Calculated properties

WTiO4 (P21, #4), neutral O-site vacancy (V_O) (site 4 of 4), supercell size: 24 atoms by PBE0 -> calculated widest gap near the Fermi level 1.196 eV, calculated gap between filled and empty levels 1.196 eV